First-principles data

According to rev-vdW-DF2, the reaction TiCl* → Ti* + Cl* on Si-terminated C54-TiSi2(111) precovered with 8.8 Si per nm² (lateral cell area: 1.36 nm²) (remark: this method missed its lab check on clean surfaces' barriers) has a transition-state energy relative to the adsorbed reactant of 1.05 eV, a reverse barrier height, E$_b$,rev, from products at infinite separation on the surface of 0.21 eV and a transition-state destabilization relative to the clean surface, both energies referenced to the gas (positive = less stable) of -0.31 eV.
According to rev-vdW-DF2, *Al(CH$_3$)BrCl → *Al(CH$_3$)Cl + *Br on Al$_3$Ta(110) (Al-terminated) (remark: this method missed its lab check) has a transition-state energy relative to the adsorbed reactant of 0.43 eV and a transition-state energy referenced to the vapor-phase reactant of -1.62 eV.